Simulation summary

LiNbRhGa in F-43m by PET-OMat-S (machine-learned potential) → isotropic aggregate V_P 5.593 km/s, S-wave velocity of the polycrystalline material 3.067 km/s, Debye temperature from elastic constants 417.6 K
Al1 Na1 Se3 Sn1 Te1 in P1, triclinic by DFT (PBEsol) → isotropic aggregate V_P 2.607 km/s, S-wave velocity of the polycrystalline material 1.388 km/s, Debye temperature from elastic constants 147.7 K
Be4 O1 Te3 in P-43m, cubic by DFT (PBEsol) → isotropic aggregate V_P 5.267 km/s, S-wave velocity of the polycrystalline material 3.105 km/s, Debye temperature from elastic constants 396.3 K
C1 Hf1 V1 in Fmmm, orthorhombic by DFT (PBEsol) → isotropic aggregate V_P 5.758 km/s, S-wave velocity of the polycrystalline material 3.236 km/s, Debye temperature from elastic constants 468.9 K
Ca2 Ru1 in Fm-3m, cubic by PET-OMAD-S (machine-learned potential) → isotropic aggregate V_P 3.827 km/s, S-wave velocity of the polycrystalline material 1.484 km/s, Debye temperature from elastic constants 169.8 K
ZrRuNiMg in F-43m by MACE-MPA-0 (machine-learned potential) → isotropic aggregate V_P 5.296 km/s, S-wave velocity of the polycrystalline material 2.675 km/s, Debye temperature from elastic constants 355.4 K
B1 Cd1 Cl2 Cs1 O3 Zn1 in R3, rhombohedral by DFT-LDA → isotropic aggregate V_P 3.708 km/s, S-wave velocity of the polycrystalline material 1.714 km/s, Debye temperature from elastic constants 200.9 K
Cd2 S5 Se1 Zn4 in P1, triclinic by DFT (PBEsol) → isotropic aggregate V_P 4.747 km/s, S-wave velocity of the polycrystalline material 2.390 km/s, Debye temperature from elastic constants 287.4 K
Cd6 O8 Sn1 in Fm-3m, cubic by DFT (PBEsol) → isotropic aggregate V_P 5.014 km/s, S-wave velocity of the polycrystalline material 2.480 km/s, Debye temperature from elastic constants 347.2 K
H6 Li1 Lu1 Ru1 in F-43m, cubic by PET-OMAD-S (machine-learned potential) → isotropic aggregate V_P 4.362 km/s, S-wave velocity of the polycrystalline material 2.419 km/s, Debye temperature from elastic constants 396.7 K
L12 TiNi3 by SevenNet-0 (machine-learned potential) → isotropic aggregate V_P 5.956 km/s, S-wave velocity of the polycrystalline material 2.734 km/s, Debye temperature from elastic constants 403.6 K
ordered BeZnTe0.5Se1.5 in Pm, monoclinic by DFT (PBEsol) → isotropic aggregate V_P 4.705 km/s, S-wave velocity of the polycrystalline material 2.635 km/s, Debye temperature from elastic constants 317.7 K
TiMnRhPb in F-43m by PET-OMat-S (machine-learned potential) → isotropic aggregate V_P 4.797 km/s, S-wave velocity of the polycrystalline material 2.394 km/s, Debye temperature from elastic constants 319.4 K
As5 In6 N1 in P31m, trigonal by DFT (PBEsol) → isotropic aggregate V_P 4.134 km/s, S-wave velocity of the polycrystalline material 2.161 km/s, Debye temperature from elastic constants 244.4 K
In3AlAs3Sb in Pmm2 by HSE06 hybrid DFT → isotropic aggregate V_P 4.351 km/s, S-wave velocity of the polycrystalline material 2.431 km/s, Debye temperature from elastic constants 263.6 K
Ag7 Cu1 in Fm-3m, cubic by GFN1-xTB (tight binding) → isotropic aggregate V_P 3.892 km/s, S-wave velocity of the polycrystalline material 1.592 km/s, Debye temperature from elastic constants 203.3 K
AlGa3Sb3P in R3m by optB88-vdW → isotropic aggregate V_P 4.406 km/s, S-wave velocity of the polycrystalline material 2.579 km/s, Debye temperature from elastic constants 281.0 K
HfRuTe in F-43m by PET-MAD-S 1.6 (machine-learned potential) → isotropic aggregate V_P 4.394 km/s, S-wave velocity of the polycrystalline material 2.172 km/s, Debye temperature from elastic constants 265.1 K
Ag1 Ba1 Bi1 Sr1 in F-43m, cubic by DFT (PBEsol) → isotropic aggregate V_P 2.936 km/s, S-wave velocity of the polycrystalline material 1.665 km/s, Debye temperature from elastic constants 171.6 K
Ba2 Ga4 In1 Mg1 Zn2 in C222, orthorhombic by DFT (PBEsol) → isotropic aggregate V_P 4.051 km/s, S-wave velocity of the polycrystalline material 2.449 km/s, Debye temperature from elastic constants 283.6 K
Na2HgSnSe2S2 in C2 by DFT (PBEsol) → isotropic aggregate V_P 2.813 km/s, S-wave velocity of the polycrystalline material 1.240 km/s, Debye temperature from elastic constants 136.7 K
ordered NaTa0.75Nb0.25O3 in Im-3m, cubic by SevenNet-0 (machine-learned potential) → isotropic aggregate V_P 7.329 km/s, S-wave velocity of the polycrystalline material 4.071 km/s, Debye temperature from elastic constants 578.7 K
Cd2Br5Cl in C2 by DFT (PBEsol) → isotropic aggregate V_P 1.232 km/s, S-wave velocity of the polycrystalline material 0.695 km/s, Debye temperature from elastic constants 69.80 K
TiWGe2Si2 in F222 by DFT (PBEsol) → isotropic aggregate V_P 6.144 km/s, S-wave velocity of the polycrystalline material 3.617 km/s, Debye temperature from elastic constants 490.9 K
Ag1 Ga1 Sr1 in Imm2, orthorhombic by DFT (PBEsol) → isotropic aggregate V_P 3.652 km/s, S-wave velocity of the polycrystalline material 1.970 km/s, Debye temperature from elastic constants 228.7 K
Ag1 Au4 Zr1 in F-43m, cubic by EAM (force field) → isotropic aggregate V_P 3.464 km/s, S-wave velocity of the polycrystalline material 1.424 km/s, Debye temperature from elastic constants 180.7 K
BaSrAuP in F-43m by PET-MAD-S 1.6 (machine-learned potential) → isotropic aggregate V_P 3.394 km/s, S-wave velocity of the polycrystalline material 1.891 km/s, Debye temperature from elastic constants 205.3 K
Cu1 Zn2 Zr1 in F-43m, cubic by PET-OMAD-S (machine-learned potential) → isotropic aggregate V_P 4.551 km/s, S-wave velocity of the polycrystalline material 2.135 km/s, Debye temperature from elastic constants 290.6 K
As1 C2 In3 Zr6 in Cm, monoclinic by DFT (PBEsol) → isotropic aggregate V_P 5.311 km/s, S-wave velocity of the polycrystalline material 3.068 km/s, Debye temperature from elastic constants 378.2 K
ordered Ta0.5Nb0.5W4Mo in P-1, triclinic by DFT (PBEsol) → isotropic aggregate V_P 5.314 km/s, S-wave velocity of the polycrystalline material 2.848 km/s, Debye temperature from elastic constants 376.7 K
HfZr3C in Pm-3m by PET-OMAD-S (machine-learned potential) → isotropic aggregate V_P 4.974 km/s, S-wave velocity of the polycrystalline material 2.657 km/s, Debye temperature from elastic constants 331.4 K
Ag1 Br5 I1 Sr1 in P1, triclinic by DFT (PBEsol) → isotropic aggregate V_P 1.984 km/s, S-wave velocity of the polycrystalline material 1.023 km/s, Debye temperature from elastic constants 102.8 K